| Crystal | Case | Theory | Remark | Result |
|---|---|---|---|---|
| Cr-for-Hf substitution in a freestanding 1T-phase HfS₂ monolayer | - | hybrid DFT (HSE06) | such sites, shapes and spins missed their lab check | net spin magnetic moment (q = +2) 2 μ_B; separation between the Cr atom and its closest neighbour, S, for q = +2 2.26 Å; Bader charge of the Cr atom in charge state +2 1.41 e; net spin magnetic moment (q = +1) 3 μ_B; separation between the Cr atom and its closest neighbour, S, for q = +1 2.33 Å; Bader charge of the Cr atom in charge state +1 1.40 e |
| V_O + H near the interface of a-SiO₂ on a-InGaZnO₄ (model 2) | 5.7 Å into the amorphous SiO2 from interface 1 | hybrid DFT (HSE06) | one site in one model; the passivant doesn't stay bonded at the defect; its depth differs with its charge | net spin polarization N↑ − N↓ in charge state +3 0.00 μ_B; nearest-neighbor distance of the H atom, to O, charge state +3 0.972 Å; IAO partial charge on H (charge state +3) 0.41 e |
| interstitial H inside the layer in free-standing monolayer 2H-MoTe2 | - | hybrid DFT (HSE06) | the spin is unsure; may be a broken-symmetry spin state; such sites, shapes and spins missed their lab check | net spin magnetic moment (q = -1) 2 μ_B |
| Cd on Ga's site in free-standing monolayer GaS | - | hybrid DFT (HSE06) | such sites, shapes and spins missed their lab check | net spin magnetic moment (q = +1) 0.0 μ_B; separation between the Cd atom and its closest neighbour, S, for q = +1 2.41 Å; Bader charge of the Cd atom in charge state +1 0.89 e; net spin magnetic moment (q = 0) 1 μ_B; separation between the Cd atom and its closest neighbour, S, for q = 0 2.48 Å; Bader charge of the Cd atom in charge state 0 0.70 e |